Computed values

formula & system & functional & remark & shortest lattice parameter of the pseudocubic cell [Å] & intermediate edge length of the pseudocubic cell [Å] & longest pseudocubic lattice parameter [Å] \\
\hline
tetragonal (P42/nmc) HfO₂ co-doped with Gd on 3.12% and Sc on 3.12% of the cation sites, with compensating vacancies on 1.56% of the O sites & zero external stress, random alloy modelled by one Hf₃₀GdScO₆₃ SQS & HSE06 & not checked against measurements; the tetragonal cell is distorted, and is tetragonal only on average & 5.078 & 5.106 & 5.206 \\
Y,Nb co-doped antipolar orthorhombic Pbca ZrO₂ with 6.25% Y and 6.25% Nb on the cation sites & zero external stress, random alloy modelled by one Zr₂₈Y₂Nb₂O₆₄ SQS & r2SCAN+rVV10 & not checked against measurements & 5.040 & 5.092 & 5.262 \\
non-polar orthorhombic HfO₂ (space group Pbcn) doped with 6.25 cat.% Si & in-plane cell vectors of the polar phase's (001) plane scaled by 0% biaxial strain, own orientation of lowest energy, one special quasi-random Hf₃₀Si₂O₆₄ cell & r2SCAN+rVV10 & not checked against measurements & 4.988 & 5.270 & 5.513 \\
P21/c HfO₂ with 6.25% of the cations replaced by La and 6.25% by Ta & in-plane cell vectors of the polar phase's (001) plane scaled by 0% biaxial strain, own orientation of lowest energy, one special quasi-random Hf₂₈La₂Ta₂O₆₄ cell & r2SCAN+rVV10 & not checked against measurements & 5.058 & 5.255 & 5.265 \\
tetragonal (P42/nmc) Hf0.5Zr0.5O2 with Gd on 12.5% of the cation sites and compensating vacancies on 3.12% of the O sites & clamped to the polar phase's (001) plane at 0% biaxial strain, in its own lowest orientation, one quasi-random Hf14Zr14Gd4O62 cell & LDA & not checked against measurements; the tetragonal cell is distorted, and is tetragonal only on average & 5.044 & 5.051 & 5.206 \\
P21/c HfO₂ with 6.25% of the cations replaced by Al and 6.25% by Ta & in-plane cell vectors of the polar phase's (001) plane scaled by 0% biaxial strain, own orientation of lowest energy, one special quasi-random Hf₂₈Al₂Ta₂O₆₄ cell & PBEsol & not checked against measurements & 4.981 & 5.230 & 5.232 \\
HfO₂ with the monoclinic P21/c structure and 6.25% cationic substitution by Ce & in-plane cell vectors of the polar phase's (111) plane scaled by -2% biaxial strain, own orientation of lowest energy, one special quasi-random Hf₃₀Ce₂O₆₄ cell & r2SCAN+rVV10 & not checked against measurements; the monoclinic phase is strongly distorted & 5.039 & 5.160 & 5.352 \\
polar Pca2₁ ZrO₂ containing Gd on 6.25% of cation sites together with compensating O-site vacancies on 1.56% of O sites & in-plane cell vectors of the polar phase's (001) plane scaled by -2% biaxial strain, own orientation of lowest energy, one special quasi-random Zr₃₀Gd₂O₆₃ cell & r2SCAN+rVV10 & not checked against measurements & 4.986 & 5.171 & 5.307 \\
Al,Y-codoped m-Hf₀.₅Zr₀.₅O₂ (P21/c), 3.12% Al and 3.12% Y per cation site, compensating V_O on 1.56% of O sites & zero external stress, random alloy modelled by one Hf₁₅Zr₁₅AlYO₆₃ SQS & PBEsol & not checked against measurements & 5.123 & 5.186 & 5.274 \\
tetragonal P42/nmc Hf₀.₅Zr₀.₅O₂ with Ti substituting 6.25% of the cations & in-plane cell vectors of the polar phase's (111) plane scaled by +2% biaxial strain, own orientation of lowest energy, one special quasi-random Hf₁₅Zr₁₅Ti₂O₆₄ cell & LDA & not checked against measurements; the tetragonal cell is distorted, and is tetragonal only on average & 5.009 & 5.058 & 5.158 \\
nonpolar orthorhombic Pbcn polymorph of HfO₂ & epitaxially strained to the (011) plane of the polar phase at +1% biaxial strain, in its own lowest-energy orientation & r2SCAN & not checked against measurements & 4.863 & 5.299 & 5.593 \\
t-phase (P42/nmc) ZrO₂ with Sn dopants on 3.12% of cation sites and non-charge-compensating vacancies on 3.12% of O sites & zero external stress, random alloy modelled by one Zr₃₁SnO₆₂ SQS & HSE06 & not checked against measurements & 5.079 & 5.079 & 5.205 \\